With PET-OMat-S (machine-learned potential), we obtain for Co2Pt2Ni3 (C2/m) (+0.8% uniaxial strain along [010]) a volume of 12.3 Å³ per atom.

With MN15-L, we obtain for Hf2B3C (No. 44) a density of states within about 0.2 eV of the Fermi level of 0.268 states/eV per atom.

With GGA-PBEsol, we obtain for SiN2 (No. 205) (-2.4% biaxial strain parallel to (001)) an electron effective mass of 0.68 electron masses.

Calculations on Ca2MgPt4Ge3 (No. 115) with HISS yield a volume of 18.8 Å³ per atom.

Calculations on Cd2Pb3O8 (No. 12) with PBE0 yield a calculated band gap of 2.10 eV.

Calculations on Cs5AuO2S (No. 123) with GGA-PBEsol yield a lowest optical phonon at the zone centre (negative if imaginary) of 16.75 cm⁻¹, a mean electronic relative permittivity of 3.640, an onset of strong absorption (10 per μm) of 2.580 eV, a reflectance at 589 nm of 14.83 %, a refractive index at 589 nm of 2.251 and an extinction coefficient at 589 nm of 0.060.

Calculations on Sc4Bi3S (No. 65) with r²SCAN+D3(BJ) yield a density of states within about 0.2 eV of the Fermi level of 0.385 states/eV per atom.

With HSE06@PBE, we obtain for Li7NbO6 (No. 146) (+2% biaxial strain parallel to (11-20)) a calculated band gap of 5.75 eV.

Calculations on FeCo7 (No. 225) with GGA-PBEsol yield a lattice constant a of 6.949 Å, a density of 9.271 g/cm³, a mean distance to the nearest neighbour of 2.457 Å, a shortest distance from Fe to its first shell of neighbours of 2.457 Å and a longest distance from Fe to its first shell of neighbours of 2.457 Å.

Calculations on CdSbO2F (No. 11) ([010] axis strained uniaxially by +2%) with HSE06+D3 yield an electron effective mass of 1.96 electron masses.

With LDA, we obtain for AuCu2Li (I-4m2) (+2.4% biaxial strain in the (110) plane) a density of states within about 0.2 eV of the Fermi level of 0.266 states/eV per atom and a mean Fermi velocity of 9.716 10⁵ m/s.

Calculations on PbTi2SnO6 (No. 38) ([100] axis strained uniaxially by -1.5%) with SevenNet-l3i5 (machine-learned potential) yield an energy relative to the unstrained cell of 0.925 meV/atom and a uniaxial stress, positive in tension of -1.360 GPa.

Calculations on Pt3Pd2In (No. 70) (pressurized to 2.5 GPa) with r²SCAN yield a volume of 15.6 Å³ per atom.

With GGA-PBEsol, we obtain for Ba5Bi2OTe (No. 123) a formation energy of -1.55 eV per atom.

With HSE06, we obtain for Au2CdPbS4 (No. 31) a calculated band gap of 0.58 eV.

With SevenNet-l3i5 (machine-learned potential), we obtain for Sc3RuIr2Ga3 (No. 189) a lowest optical phonon at the zone centre (negative if imaginary) of 60.93 cm⁻¹.

With MACE-MPA-0 (machine-learned potential), we obtain for ZrPdAuIn (No. 216) (-2% biaxial strain parallel to (111)) an energy relative to the unstrained cell of 9.794 meV/atom and a mean in-plane stress, positive in tension of -4.250 GPa.

Calculations on CsYbSe2 (No. 194) with HSE06 (remark: 4f levels left out) yield a calculated smallest direct gap of 3.413 eV and a hole mass (harmonic mean over directions) of 0.528 m_e.

With HSE06+D3, we obtain for C5H5NO (No. 92) (pressurized to 2 GPa) a calculated smallest direct gap of 4.316 eV and a hole mass (harmonic mean over directions) of 2.997 m_e.

With HSE06, we obtain for Bi2TeO6 (No. 64) ([010] axis strained uniaxially by -1%) a calculated smallest direct gap of 2.788 eV.

With SevenNet-l3i5 (machine-learned potential), we obtain for Sr2AlTaO6 (No. 123) (input structure: variant 2 in space group P4/mmm) a formation energy of -3.02 eV per atom.

Calculations on h-WO3 (No. 191) (+1.12% shear deformation between [1-100] and [0001]) with AM05 (remark: doubtful) yield a hole mass (harmonic mean over directions) of 1.802 m_e.

With AM05, we obtain for Cu2CdGeSe2Te2 (No. 42) a density of states within about 0.2 eV of the Fermi level of 0.069 states/eV per atom.

Calculations on PF3 (P63) with LDA (remark: doubtful) yield a hole mass (harmonic mean over directions) of 9.006 m_e.